Computed values

At the rev-vdW-DF2 level, SiH2I2 adsorbed on Si-terminated MnP-type RhSi(011) (axes b < a < c) precovered with 15.2 F per nm² (1.58 nm² cell) (remark: the surface itself rearranges; the layer rearranges into a lower form than its reference; an adsorbed state may be short-lived; the layer has a lower arrangement that the search missed; may include a further rebuilding of the surface; the layer is metastable) shows an I–Si bond length in the adsorbate of 2.46 angstrom and a longest Si–H bond in the adsorbed species of 1.49 angstrom.